Calculated properties

a NiSi(001)/CdF2(111) stack, fit 2 was studied in r²SCAN+rVV10, where its shortest distance across equals 1.69 Å and its interface dipole equals -0.122 eV.
an Al(110)/AlGaN2(100) [wurtzite (11-20)] stack, fit 3 was studied in r²SCAN+rVV10, where its shortest distance across equals 1.86 Å and its interface dipole equals -0.413 eV.
Within r²SCAN+rVV10, a CuBr(100)/Cu2ZnSnS4(100) stack is found to have a shortest distance across of 2.18 Å.
Within r²SCAN+rVV10, a TiAl3(112)/c-BN(110) stack is found to have a shortest distance across of 1.95 Å and an interface dipole of -0.771 eV.
a BiTi8O7(010)/PbBr2(001) stack was studied in r²SCAN+rVV10, where its shortest distance across equals 2.67 Å and its interface dipole equals -0.304 eV.
Within r²SCAN+rVV10, a Ta2C(01-11)/CaO(100) stack, fit 2 is found to have a shortest distance across of 2.01 Å and an interface dipole of 2.84 eV.
Within r²SCAN+rVV10, Im-3m Fe(100) on Pm-3m ScF3(100), fit 2 is found to have a shortest distance across of 2.04 Å and an interface dipole of -1.02 eV.
a NiSi2(110)/GaP(110) stack was studied in r²SCAN+rVV10, where its shortest distance across equals 2.29 Å and its interface dipole equals 0.158 eV.
a Nb5Se4(100)/ZnSe(110) stack was studied in r²SCAN+rVV10, where its shortest distance across equals 2.61 Å and its interface dipole equals -0.203 eV.
Within r²SCAN+rVV10, Fm-3m Cu(111) on F-43m BAs(111)B is found to have a shortest distance across of 1.89 Å and an interface dipole of -0.318 eV.
a Ni3P(110)/SrS(100) stack was studied in r²SCAN+rVV10, where its shortest distance across equals 2.34 Å and its interface dipole equals 1.80 eV.
Within r²SCAN+rVV10, a RhSi(110)/KTaO3(110) stack is found to have a shortest distance across of 1.65 Å and an interface dipole of 1.21 eV.
a DyH2(110)/YAlO3(100) stack was studied in r²SCAN+rVV10, where its shortest distance across equals 2.21 Å and its interface dipole equals -0.881 eV.
P-3m1 NiTe2(0001) on P-3m1 MgBr2(0001) was studied in r²SCAN+rVV10, where its shortest distance across equals 4.03 Å and its interface dipole equals 0.223 eV.
an Au(111)/LiRhO2(0001) stack was studied in r²SCAN+rVV10, where its shortest distance across equals 2.74 Å and its interface dipole equals 2.48 eV.
a Hf(0001)/SiC2N4(111) stack was studied in r²SCAN+rVV10, where its shortest distance across equals 2.06 Å.